{"formula": "YInS2", "sg": "R3m, no. 160", "xc": "r²SCAN+rVV10", "average QTAIM charge of Y [e]": 2.01, "average QTAIM charge of In [e]": 0.68, "average QTAIM charge of S [e]": -1.34}
{"formula": "V6Mo", "sg": "C2/m", "xc": "r²SCAN", "average QTAIM charge of V [e]": 0.19, "average QTAIM charge of Mo [e]": -1.13}
{"formula": "CuNiZrTe3", "sg": "C2/m", "xc": "r²SCAN", "average QTAIM charge of Cu [e]": 0.10, "average QTAIM charge of Ni [e]": 0.03, "average QTAIM charge of Zr [e]": 1.70, "average QTAIM charge of Te [e]": -0.61}
{"formula": "Ra2GaGeN", "sg": "P2_1/m, no. 11", "xc": "r²SCAN+rVV10", "average QTAIM charge of Ra [e]": 1.34, "average QTAIM charge of Ga [e]": 0.31, "average QTAIM charge of Ge [e]": -1.25, "average QTAIM charge of N [e]": -1.74}
{"formula": "CsInMo2O8", "sg": "P-3m1, no. 164", "xc": "r²SCAN", "average QTAIM charge of Cs [e]": 0.91, "average QTAIM charge of In [e]": 2.13, "average QTAIM charge of Mo [e]": 2.74, "average QTAIM charge of O [e]": -1.07}
{"formula": "Ti4Zn3", "sg": "P6/mmm, no. 191", "xc": "r²SCAN", "average QTAIM charge of Ti [e]": 0.67, "average QTAIM charge of Zn [e]": -0.89}
{"formula": "CuIn4", "sg": "I4/mmm, no. 139", "xc": "r²SCAN", "average QTAIM charge of Cu [e]": -0.44, "average QTAIM charge of In [e]": 0.11}
{"formula": "Li4Sr3Sb4", "sg": "Immm, no. 71", "xc": "r²SCAN+rVV10", "average QTAIM charge of Li [e]": 0.86, "average QTAIM charge of Sr [e]": 1.38, "average QTAIM charge of Sb [e]": -1.89}
{"formula": "BaSr4Nb5O15", "sg": "P4/mmm", "xc": "r²SCAN", "average QTAIM charge of Ba [e]": 1.55, "average QTAIM charge of Sr [e]": 1.63, "average QTAIM charge of Nb [e]": 2.48, "average QTAIM charge of O [e]": -1.37}
{"formula": "Sc4Co2RuSn", "sg": "R-3m, no. 166", "xc": "r²SCAN", "average QTAIM charge of Sc [e]": 1.46, "average QTAIM charge of Co [e]": -1.05, "average QTAIM charge of Ru [e]": -2.19, "average QTAIM charge of Sn [e]": -1.53}
{"formula": "LaScGa", "sg": "Pnma, no. 62", "xc": "r²SCAN", "average QTAIM charge of La [e]": 1.03, "average QTAIM charge of Sc [e]": 1.26, "average QTAIM charge of Ga [e]": -2.29}
{"formula": "Rh4SiB", "sg": "C2/c, no. 15", "xc": "r²SCAN", "average QTAIM charge of Rh [e]": -0.35, "average QTAIM charge of Si [e]": 1.23, "average QTAIM charge of B [e]": 0.17}
{"formula": "Zr2ZnAl3", "sg": "R-3m, no. 166", "xc": "r²SCAN", "average QTAIM charge of Zr [e]": 1.01, "average QTAIM charge of Zn [e]": -1.39, "average QTAIM charge of Al [e]": -0.21}
{"formula": "SbAsP2", "sg": "R3m, no. 160", "xc": "r²SCAN+rVV10", "average QTAIM charge of Sb [e]": 0.52, "average QTAIM charge of As [e]": 0.08, "average QTAIM charge of P [e]": -0.30}
{"formula": "MnAl", "sg": "Pmma, no. 51", "xc": "r²SCAN", "average QTAIM charge of Mn [e]": -0.48, "average QTAIM charge of Al [e]": 0.48}
{"formula": "PdZrF6", "sg": "P-31c, no. 163", "xc": "r²SCAN", "average QTAIM charge of Pd [e]": 1.41, "average QTAIM charge of Zr [e]": 2.89, "average QTAIM charge of F [e]": -0.72}